{"formula": "(010) orthorhombic CdHgS2 surface", "sg": "Pmc21, #26", "case": "14.3 Å slab", "xc": "WC", "electron affinity (EA) [eV]": 5.1}
{"formula": "rhombohedral Hf2Nb2TiC5", "sg": "R3m, #160", "case": "substitutional Ta impurity at the Ti site (Ta(Ti)), 1 in every 4 substituted", "xc": "r2SCAN+rVV10", "substitution energy [eV]": 0.2}
{"formula": "monoclinic sodium azide", "sg": "C2/m, #12", "xc": "PBEsol", "me* [m_0]": 1.09}
{"formula": "tetragonal ZrTa5Nb4", "sg": "P4/mmm, #123", "xc": "PBEsol", "lowest optical phonon frequency at Γ (imaginary shown as negative) [cm-1]": 34.38}
{"formula": "tetragonal Zr2Ge", "sg": "I4/mcm, #140", "xc": "MACE-MPA-0 (machine-learned potential)", "bulk elastic modulus [GPa]": 114}
{"formula": "orthorhombic Bi2OS2", "sg": "Cmc21, #36", "case": "neutral Bi-site vacancy (V(Bi)) (4-fold site), 30-atom supercell, referenced to the pure elements", "xc": "HSE06", "remark": "doubtful: it includes the strain energy of another functional's geometry", "E_f [eV]": 3.6}
{"formula": "(010) orthorhombic Mg2Pt3Al surface", "sg": "Cmmm, #65", "case": "18.5 Å slab", "xc": "r2SCAN", "mean nearest-neighbour distance [angstrom]": 2.651, "distance between the top and bottom atomic planes of the slab [angstrom]": 16.96, "shortest interatomic distance [angstrom]": 2.539}
{"formula": "trigonal TiV3C2Ge2", "sg": "P3m1, #156", "case": "neutral Ge-on-vanadium antisite (Ge(V)) (site 2 of 3), supercell size: 32 atoms", "xc": "r2SCAN", "average DOS within approximately ±0.4 eV of the Fermi level [states/eV per atom]": 0.588}